Computed values

When Ba12PdAu6 [R-3] is calculated with r²SCAN, the cell volume per atom is 44 Å^3/atom.

When Ca₂Cu₂Zn₃ [C2/m] is calculated with r²SCAN, the mean Bader atomic volume of calcium is 15.0 Å³, the mean Bader atomic volume of copper is 19.9 Å³ and the mean Bader atomic volume of zinc is 20.7 Å³.

When MgMnP₂O₇ [C2] is calculated with r2SCAN+U, the C11 is 231 GPa, the C12 is 58.6 GPa, the C13 is 87.3 GPa, the C22 is 203 GPa, the C23 is 108 GPa and the C33 is 208 GPa.

We ran r²SCAN on La₅Bi₂O₁₂ [C2/m] and found that its La 5d orbital occupancy per atom is 1.1, its centroid of the occupied La 5d PDOS (E_F = 0) is -3.55 eV, its La 4f orbital occupancy per atom is 0.2, its centroid of the occupied La 4f PDOS (E_F = 0) is -2.80 eV, its Bi 6s orbital occupancy per atom is 1.2 and its centroid of the occupied Bi 6s PDOS (E_F = 0) is -10.32 eV.